First-principles data

## HfO2: monoclinic HfO2 with 1 C, 1 N and 1 H added, and 1 O removed, structure 05b69b
r2SCAN meta-GGA results
energy referenced to the starting point: -1.34 eV

## Si: silicon with 3 C and 2 N added, structure 0bda83
r2SCAN meta-GGA results
energy referenced to the starting point: -5.71 eV